Simulation summary

Calculations on the reaction Ru(C2H5)Cp(CO)2* → Ru(C2H5)Cp(CO)* + CO* on Ru(10-15) precovered with 8.9 CO per nm² (1.69 nm² cell) with harmonic transition-state theory on rev-vdW-DF2 (remark: this method missed its lab check on clean surfaces' barriers; any barrier to entering the layer is left out; may be too fast, as any rise to the separated fragments isn't counted) yield a log10(sr) at 300 °C, with sr the reactive sticking coefficient without blocking by the layer of 0.0.